Computed values

Crystal & Space group & Case & Theory & Direction-independent on-site spring constant k of titanium [eV/Å²] \\
\hline
zinc-blende GaAs & F-43m & interstitial Ti, charge +1, 3 unpaired electrons & PBEsol & 6.6 \\